According to revPBE, In3GaAl2As2Sb4 [Cm] (remark: doubtful: it includes the strain energy of another functional's geometry) has an energy of mixing ΔE_mix (reference states: Ga2AlAsSb2 and In2AlAsSb2, both in space group Cm) of 0.430 meV/atom.